Computed values

When the (011) facet of β-Cu₂V₂O₇ (top layer O, then O and 3 O) is calculated with r2SCAN meta-GGA, the surface energy is 0.56 J/m2.
We ran r2SCAN meta-GGA on the (051) surface of Cu2SnO3 (Imm2) (ending in CuO over Cu) and found that its work function is 4.90 eV.
When the (010) facet of ZnH₂Se₂O₈ (P2₁/c, no. 14) (top layer O (out of 3 O), then Se, 2 O (out of 3 O), O and ZnH, from the bulk band edges) is calculated with r2SCAN meta-GGA, the electron affinity is 6.21 eV.
When the (100) surface of MnS2 (Pnnm) (ending in S over Mn) is calculated with r2SCAN meta-GGA, the moment within spheres of topmost atoms (Mn) is 3.26 μB.